Computed values

Compound & Space group & measured & Functional & ΔEf [eV/atom] \\
\hline
LaYO₃ & P3̄m1 & - & PBE & -3.47 \\
MgZn2Te3 & P3m1 & - & MACE-MPA-0 (machine-learned potential) & -0.62 \\
orthorhombic BaTiO₃ & - & BaTiO3 (P4mm): formation enthalpy -1659.8 kJ/mol (298 K) & PBE & -3.10 \\
Y₂PTe₂Se & P3̄m1 & - & MACE-MPA-0 (machine-learned potential) & -0.84 \\